We ran LDA on the (11-20) surface plane of ordered PbS0.6Se0.4 (space group No. 166) (8.5 Å slab) (remark: doubtful: it includes the strain energy of another functional's geometry) and found that its surface energy σ is 0.44 J/m2.
When the (111) surface plane of beta-PbF2 (10.2 Å slab) is calculated with PBEsol, the surface energy σ is 0.24 J/m2.